Simulation summary

compound & symmetry & case & method & result \\
\hline
ordered Sc0.5Al0.5N & P4/mmm & - & r²SCAN & lowest Γ-point phonon frequency excluding acoustic modes (imaginary reported as negative) 146.4 cm⁻¹ \\
tetragonal BaTiO3 & P4mm & +1% biaxial strain in the (110) plane & rigid-ion Morse (force field) & lowest Γ-point phonon frequency excluding acoustic modes (imaginary reported as negative) 182.9 cm⁻¹ \\
In5AlP6 & P-4m2 & - & GFN1-xTB (tight binding) & lowest Γ-point phonon frequency excluding acoustic modes (imaginary reported as negative) 43.18 cm⁻¹ \\
BaSrZrNbO6 & P4mm & - & SevenNet-0 (machine-learned potential) & lowest Γ-point phonon frequency excluding acoustic modes (imaginary reported as negative) 32.23 cm⁻¹ \\
SnS2 & - & sheet, +3% biaxial strain in its plane & r²SCAN & lowest Γ-point phonon frequency excluding acoustic modes (imaginary reported as negative) 191.5 cm⁻¹ \\
zinc-blende InP & F-43m & +3% biaxial strain in the (001) plane & PBE+D3(BJ) & lowest Γ-point phonon frequency excluding acoustic modes (imaginary reported as negative) 281.2 cm⁻¹ \\
Mg2PdAg & P4/mmm & +3.6% biaxial strain in the (110) plane & GGA-PBE & lowest Γ-point phonon frequency excluding acoustic modes (imaginary reported as negative) 75.01 cm⁻¹ \\
CdRuP2 & R3m & - & PET-MAD-S 1.6 (machine-learned potential) & lowest Γ-point phonon frequency excluding acoustic modes (imaginary reported as negative) 64.43 cm⁻¹ \\
SnSiO4 & Cmmm & - & rev-vdW-DF2 & lowest Γ-point phonon frequency excluding acoustic modes (imaginary reported as negative) 145.9 cm⁻¹ \\
Sn2CSi5 & Cmm2 & - & PET-OMat-S (machine-learned potential) & lowest Γ-point phonon frequency excluding acoustic modes (imaginary reported as negative) 71.15 cm⁻¹ \\
B3P2As & P3m1 & - & GGA-PBEsol & lowest Γ-point phonon frequency excluding acoustic modes (imaginary reported as negative) 153.5 cm⁻¹; ⟨ε_∞⟩ 9.529; zero-frequency electronic refractive index (directional average) 3.087; signed birefringence (n_ε − n_ω) 0.015 \\
Sr2ZrTiS6 & P-3m1 & - & SevenNet-0 (machine-learned potential) & lowest Γ-point phonon frequency excluding acoustic modes (imaginary reported as negative) -103.8 cm⁻¹ \\